First-principles data

LaIr2Si2 [I4/mmm]; PBE; density ρ: 10.82 g/cm³; energy above the convex hull of competing phases: -79 meV per atom; energy of cohesion: 6.64 eV per atom; DOS(EF): 0.40 per eV per atom
LiNdOS [P4/nmm]; PBE; density ρ: 4.81 g/cm³; energy above the convex hull of competing phases: 34 meV per atom
K3BaC5N3 [Amm2]; r2SCAN; density ρ: 2.16 g/cm³; energy above the convex hull of competing phases: 204 meV per atom; energy of cohesion: 5.00 eV per atom
CeCoGe2 [Cmcm]; r2SCAN; density ρ: 7.72 g/cm³; energy above the convex hull of competing phases: -19 meV per atom; energy of cohesion: 4.75 eV per atom; DOS(EF): 0.83 per eV per atom
LiYGe [P-62m], no spin; r2SCAN; density ρ: 4.56 g/cm³; energy of cohesion: 4.01 eV per atom; DOS(EF): 0.04 per eV per atom
U2Ca4O9 [Cc]; r2SCAN; density ρ: 5.83 g/cm³; energy above the convex hull of competing phases: 4 meV per atom; energy of cohesion: 6.46 eV per atom
LiCuVO4 [Imma]; r2SCAN; density ρ: 4.34 g/cm³; energy above the convex hull of competing phases: 5 meV per atom; energy of cohesion: 5.10 eV per atom
Hf2RhPd2Si2 [Pbam]; PBE; density ρ: 10.77 g/cm³; energy above the convex hull of competing phases: 64 meV per atom; energy of cohesion: 5.91 eV per atom; DOS(EF): 0.79 per eV per atom